DFT results

Mg2SeS [R-3m] (temperature: 900, bands: hse06, carriers: electrons, doping: 19) was studied in AMSET without the carriers' screening of phonons (r2SCAN's bands fitted to HSE06's, with spin-orbit coupling), where its Seebeck coefficient calculated with AMSET at 900 K and an electron concentration of 10¹⁹ cm⁻³ equals -380 μV K⁻¹, its n-type PF_max at 900 K calculated with AMSET equals 9.1 μW/(cm K²), its maximum n-type power factor along the best axis at 900 K (AMSET) equals 9.1 μW/(cm K²), its AMSET peak σS² along the most favourable axis divided by σS² along the least favourable axis at equal n-type doping and 900 K equals 1.0 and its maximum figure of merit zT under electron doping at 900 K using an assumed lattice thermal conductivity equals 0.53.
Mg4ZnSe5 [P2_1] (temperature: 900, bands: hse06, carriers: electrons, doping: 19) was studied in AMSET without the carriers' screening of phonons (r2SCAN's bands fitted to HSE06's, with spin-orbit coupling), where its Seebeck coefficient calculated with AMSET at 900 K and an electron concentration of 10¹⁹ cm⁻³ equals -240 μV K⁻¹, its n-type PF_max at 900 K calculated with AMSET equals 3.9 μW/(cm K²), its maximum n-type power factor along the best axis at 900 K (AMSET) equals 4.2 μW/(cm K²), its AMSET peak σS² along the most favourable axis divided by σS² along the least favourable axis at equal n-type doping and 900 K equals 1.1 and its maximum figure of merit zT under electron doping at 900 K using an assumed lattice thermal conductivity equals 0.28.